Q: What does PBEsol give for B4 Fe2 Mn1 Ni1 [Pm]?
A: The net spin moment is 0.4 μB per atom.

Q: What does PBEsol give for La1 Mn2 Ni3 [P6/mmm]?
A: The net spin moment is 1.2 μB per atom.

Task: estimate the PBE result for ZrCoNiSi2 [I-4m2].
Answer: net spin moment 0.2 μB per atom

Task: estimate the PBEsol result for Co1 O3 Zn1 [R-3].
Answer: net spin moment 0.2 μB per atom

Task: estimate the PBEsol result for Mn1 S1 [P6<sub>3</sub>/mmc] (at a pressure of 10 GPa).
Answer: net spin moment 0.0 μB per atom

Task: estimate the PBE result for PtNi2 [I4/mmm] (+0.8% uniaxial strain along [110]).
Answer: net spin moment 0.6 μB per atom

Task: estimate the AM05 result for Fe2Co2MnNi [P4/mmm].
Answer: net spin moment 2.2 μB per atom

Q: What does PBE give for Co1 Cu1 Ti2 [P4/mmm] (-1% biaxial strain parallel to (100))?
A: The net spin moment is 0.1 μB per atom.

Q: What does revPBE give for O6 Sr1 Ti3 [R32]?
A: The net spin moment is 0.2 μB per atom.

Task: estimate the LAK result for L12 PtNi<sub>3</sub>.
Answer: net spin moment 0.8 μB per atom
Measurements on it find a saturation moment per atom of 0.415 μB (Cu3Au type, 0 K, ordered state).

Task: estimate the LDA result for Fe1 La1 Te3 [Pm-3m].
Answer: net spin moment 0.4 μB per atom

Task: estimate the PBEsol result for CoPt3Cu2 [P3m1] (-3% biaxial strain in the (11-20) plane).
Answer: net spin moment 0.4 μB per atom